Calculated properties

* low-density a-InGaZnO4 (ρ = 5.24 g/cm³), O atom (bonded to 1 Ga and 2 Zn; 3.83 Å from the defect) at interstitial H (charge -1; as a hydroxyl; nearest metals Zn at 2.4 Å, Zn at 2.4 Å, Ga at 2.7 Å, In at 3.0 Å and Zn at 3.4 Å): HSE06 on r2SCAN geometries (remark: such values missed their lab check; a learned potential made the glass; metals trap two of the electrons, and in HSE06 such forms are almost never as stable as charge +1; includes a lasting rearrangement of the glass) electric quadrupole coupling constant C_Q of the O-17 nucleus 5.03 MHz